Task: estimate the DFT-HSE06 result for scheelite-type hafnium silicate [I41/a, no. 88].
Answer: calculated least direct gap 6.91 eV

Task: estimate the r²SCAN ΔSCF with a full core hole result for the H2N–Si–CH2–Si–H surface dimer.
Answer: Si 2p shift of the right atom 0.53 eV